First-principles data

antiperovskite tetramanganese nitride in Pm-3m, #221 was studied in r²SCAN, by a search for non-collinear orders, where its net moment μ_net with unconstrained spin directions equals 0.00 μB per formula unit.
Within r²SCAN+U, by a search for non-collinear orders, rhombohedral Mn3WO6 in R-3, #148 is found to have a net moment μ_net with unconstrained spin directions of 0.00 μB per formula unit.
Within r²SCAN, by a search for non-collinear orders, Cr5Se6S2 in P-3m1 is found to have a net moment μ_net with unconstrained spin directions of 8.18 μB per formula unit.
Within r²SCAN, by a search for non-collinear orders, antiperovskite Mn3PtN in Pm-3m, #221 is found to have a net moment μ_net with unconstrained spin directions of 0.00 μB per formula unit.